InGaZnO₄ in a low-density amorphous state at 5.53 g/cm³, Ga atom (bonded to 4 O; 3.36 Å from the defect) at an O vacancy (charge +2; the missing O was bonded to 1 In and 3 Zn; nearest metals Zn at 2.1 Å, In at 2.2 Å, Zn at 2.7 Å, Zn at 2.8 Å and Ga at 3.3 Å) / r2SCAN (remark: not checked against measurements; a learned potential made the glass; without the cell's charged background, about 0.2 eV higher per unit of positive charge; with the core hole its sign may differ) / initial-state Ga 1s core-level shift (CLS) from the mean Ga binding energy in the defect-free film: 0.14 eV / Ga 1s binding energy shift in the initial-state approximation, relative to the same atom without the defect: -0.18 eV